surface reaction Si2H6(ads) + Cl(ads) → SiH3SiH2(ads) + HCl(ads) on the Si-terminated (011) surface of MnP-type RhSi (lattice parameters b < a < c) by harmonic transition-state theory on r2SCAN+rVV10//rev-vdW-DF2 (remark: the same calculation in rev-vdW-DF2 missed its lab check on barriers; a lower minimum lies just before the saddle; further bonds break past the saddle) → 200 °C forward rate constant per site at unit coverages, log10(k/s⁻¹) 1.3, 300 °C forward rate constant per site at unit coverages, log10(k/s⁻¹) 3.3, 400 °C forward rate constant per site at unit coverages, log10(k/s⁻¹) 4.8
AlH3(N(CH3)3)(ads) → AlH2(N(CH3)3)(ads) + H(ads) on CoAl(110) (Al/Co-terminated) by harmonic transition-state theory on rev-vdW-DF2 (remark: this method missed its lab check on barriers; it probably has a faster way to split) → log10 k_fwd (s⁻¹) at 200 °C 13.0, log10 k_fwd (s⁻¹) at 300 °C 13.1, log10 k_fwd (s⁻¹) at 400 °C 13.1, log10 of the site-normalized backward rate constant in s⁻¹ at unit coverages, 300 °C 11.0, common logarithm of the reaction probability per molecule striking the surface from the gas at 300 °C 0.0
monocation [VO(O2)(H2O)4]⁺ in water solution, pentagonal bipyramidal, singlet, ligand bound by 2 O; ligand, in any protonation state: peroxide by ωB97M-V/SMD//B3LYP-D4 with 12 explicit outer waters → total outer-water charge (IAO) 0.49 e
amorphous In-Ga mixed oxide with a molar In-to-Ga ratio of 1:1, O atom (bonded to 2 In and 1 Ga at 1.86 to 2.07 Å), sample 2, generated by quenching, no defect introduced by LAK on r2SCAN geometries (remark: such values missed their lab check; a learned potential made the glass) → nuclear quadrupole coupling constant C_Q of ¹⁷O 5.03 MHz